| Compound | Symmetry | System | Theory | Calculated smallest direct gap [eV] | measured |
|---|---|---|---|---|---|
| scandium gallium zinc oxide (ScGaZnO₄) | R3m | -4.5% axial strain in the [112̄0] direction | DFT-PBE | 2.112 | - |
| Pb₃HfZrTiO₉ | P3m1 | +2% biaxial strain parallel to (0001), zero out-of-plane strain | PBE0 | 4.784 | - |
| SnGeO₄ | F4̄3m | fixed TiGeO₄ cell | PBE0 | 5.178 | - |
| zinc-blende AlP | F-43m | - | PBE+SOC | 3.067 | smallest direct gap = 3.62 eV (zincblende, 300 K, excitonic gap, photoluminescence) |
| lanthanum manganese bismuth oxide (LaMnBiO) | P4/nmm | external pressure of 4 GPa | DFT (LDA) | 0.551 | - |
| SnGe2N4 | Imma | +0.75% biaxial strain in the (001) plane | HSE06@PBE | 1.406 | - |
| aluminum indium nitride (Al₂InN₃) | Cmc2₁ | - | HSE06@PBE | 3.314 | - |
| magnesium tin oxide (MgSn₃O₄) | P4mm | - | HSE06@PBE | 2.426 | - |
| Sn₂GeSiO₈ | Pm | (001) plane strained biaxially by +0.75% | revTPSS | 1.606 | - |
| lead sulfide (PbS) | - | two-dimensional structure | DFT-PBEsol | 1.545 | - |
| In2GaAlO6 | R3 | +3% biaxial strain in the (0001) plane | DFT-PBE | 2.020 | - |
| rhombohedral PbZrO₃ | R3m | - | WC | 2.855 | - |